First-principles data

rutile tin(IV) oxide, Rh_Sn defect, charge 0, spin 1/2, about D2h symmetry, nucleus: Rh with 6 O at 1.97 to 2.01 Å, part of the defect and with the most spin | hybrid DFT (HSE06) | integrated spin magnetization in the atom's Voronoi volume: 0.720 electrons | net s-electron spin within the atom's projector augmented-wave sphere: 0.003 electrons | l = 1 component of the spin population in the atom's PAW sphere: 0.002 electrons | integrated d spin density inside the atomic PAW sphere: 0.707 electrons
amorphous Ga2O3, Ga atom (bonded to 4 O; 3.80 Å from the defect) (the higher in shift of 2 such) at interstitial H (charge +1; as a hydroxyl; nearest metals Ga at 2.4 Å, Ga at 2.4 Å, Ga at 2.5 Å, Ga at 2.5 Å and Ga at 2.6 Å) | DFT (r2SCAN) (remark: not checked against measurements; a learned potential made the glass; without the cell's charged background, about 0.2 eV higher per unit of positive charge; with the core hole its sign may differ) | initial-state Ga 1s binding energy relative to the average for gallium in the defect-free film: 0.14 eV | change in the atom's initial-state Ga 1s binding energy on introducing the defect: 0.16 eV
an isolated pair of neutral Os and Ir atoms, lowest electronic state found, relative to the separate atoms | scalar-relativistic MP2 (remark: not checked against measurements; lacks spin-orbit coupling, which matters here; far from CCSD(T), as second order isn't enough) | interatomic potential at 1.6 Å: 7.918 eV | interatomic potential at 1.8 Å: -2.242 eV
hexafluorobutadiene adsorbed on bare θ-TaN(0001), ending in Ta, coverage 1.12 per nm², intact | r²SCAN+rVV10 (remark: the surface is metastable, as it has a lower form; at best metastable, as a reacted form is lower in r2SCAN+rVV10) | energy cost of deforming the surface to its adsorbed geometry: 0.00 eV | adsorbate distortion energy: 0.01 eV | interaction energy of the strained adsorbate and surface in the distortion/interaction analysis: -0.32 eV | nonlocal correlation contribution to the adsorption energy (dispersion): -0.27 eV
wurtzite Al0.67Sc0.33N(0001) film sandwiched between two Pt(111) electrodes under short-circuit boundary conditions, 8 cation planes thick, ordered alloy with zigzag chains of the rarer cation, fcc Pt strained to fit the film, abrupt single-domain model, polarized from bottom to top, with one added N atom in the layer of cation plane 2 from the bottom, one per 55 Å², neutral cell, planes counted from the interface that the polarization points away from | r²SCAN+rVV10 (remark: not checked against measurements) | Fermi-level-referenced band shift from the defect at cation plane 7: 0.03 eV | Fermi-level-referenced band shift from the defect at cation plane 8: 0.01 eV
Si(111) with each topmost Si atom capped by a single OH group, band of the symmetric Si-O stretch of O bonded to two Si (mixed with the symmetric Si-C stretch of CH3 bonded to Si; one mode per cell) at the reacting site after the step O-H* + SiMe3(NMe2) → O-SiMe3* + HNMe2, cell covering 1.2 square nanometres | DFT (PBEsol) (remark: an idealized termination; the product may have lower forms) | harmonic wavenumber: 510 cm⁻¹
methanol adsorbed on clean TiC(100), adsorbed as the whole molecule, 0.82 per square nanometre | r²SCAN+rVV10 | length of the shortest adsorbate-to-surface O-Ti bond: 2.25 Å | largest change in d(C–O) from the free to the adsorbed molecule: 0.013 Å | largest change in d(O–H) from the free to the adsorbed molecule: 0.007 Å | largest change in d(C–H) from the free to the adsorbed molecule: -0.004 Å
Si3H8* scission to SiH3SiH2SiH2* + H* over Ni-terminated δ-phase Ni2Si (100) (lattice axes b < a < c) carrying 2.9 preadsorbed CH2CHCH2 per nm², 1.05 nm² of surface per periodic cell | harmonic transition-state theory on RPBE//rev-vdW-DF2 (remark: the layer rearranges into a higher form than its reference, and a lower one may exist; an adsorbate has partly split) | log₁₀(k_−1/s⁻¹), reverse step, per site with θ = 1 for each reacting adsorbate, T = 300 °C: 9.4
Ir(CO) on Ir(100) | rev-vdW-DF2 | shortest bond between an Ir atom of the adsorbate and an Ir atom of the surface: 2.59 Å | intra-adsorbate Ir–C bond length: 1.86 Å | intra-adsorbate C–O bond length: 1.16 Å
ordered Ga0.5Al0.5Sb (P-4m2), Bi_Ga defect, alloy with an ordered atomic arrangement | DD-RSH-CAM | shortest Bi–Sb bond length, q = +2: 2.87 Å | off-center distance of the Bi dopant, charge state +2: 0.02 Å | shortest Bi–Sb bond length, q = +1: 2.92 Å | off-center distance of the Bi dopant, charge state +1: 0.03 Å | shortest Bi–Sb bond length, q = 0: 2.95 Å | off-center distance of the Bi dopant, charge state 0: 0.10 Å
vitreous La2Si2O7, one H2O molecule | r²SCAN on r²SCAN+rVV10 geometries (remark: not checked against measurements; a learned potential made the glass; for the intact gas, which may also react with the glass; in some cells what the saddle joins is unconfirmed, or the barrier is only a lower bound for its path, or a lower path may be missing) | median percolation barrier for permeation through 5 glass cells, each measured from the free gas: 0.97 eV
amorphous Al2O3 with a surface OH density of 7.2 nm⁻², Si atom (bonded to 3 O and C) of intact adsorbed SiPh(OMe)3, coverage 0.45 × 10¹⁴ cm⁻² | HSE06 ΔSCF on r²SCAN+rVV10 geometries (remark: not checked against measurements; one small patch, and a learned potential made the glass; the surface is metastable, as it has a lower form) | Si 2p3/2 CLS relative to the Si bound to 3 O and C in gas-phase phenyltrimethoxysilane: 0.72 eV
clean Co(0001) single-crystal surface, ordered monolayer of the carboxylic acid C13H23F3O2 (R-COOH → RCOO* + ½ H2, R = 12,12,12-trifluorododecyl), areal density 4.76 nm⁻², 1-molecule supercell | BEEF-vdW on rev-vdW-DF2 geometries (remark: not checked against measurements; uncertain by about 0.2 μB) | spin moment change Δms of the FM slab on coating: 0.0 μB per molecule
gaseous GeH2F2, name: difluorogermane | binary-encounter-Bethe (BEB) theory on G0W0 levels//ωB97X-D3(BJ) (remark: not checked against measurements) | electron ionization (EI) cross-section peak energy: 96 eV
zircon-type hafnium(IV) silicate, (Al_Si–H_i) defect complex, lowest-energy configuration for each charge state | hybrid DFT (HSE06) (remark: the supercell may bias an open shell's anisotropy; not checked against measurements) | strain derivative of the defect formation energy, dE_f/dε, for biaxial tension in the (001) plane, q = +1, EF at the VBM: -75 meV/% | dE_f/dε for uniaxial stress ∥ [100] (ε > 0 in tension, q = +1, EF = E_VBM, min. over orientations): -37 meV/% | formation energy change per unit tensile strain under [100] uniaxial stress, highest value over orientations, q = +1, EF at the valence band maximum: -34 meV/%
(111) surface of cubic bixbyite Y2O3, initially clean, after substitution of 2 Br for each of 3.1 O atoms per nm², simulation cell with a 1.94 nm² cross-section parallel to the surface | r²SCAN+rVV10 (remark: a rebuilt layer, which a real surface needn't reach) | mean Bader charge of added Br bonded to 3 Y: -0.73 e | average Br-Y distance for added Br with 3 bonded Y neighbors: 2.939 Å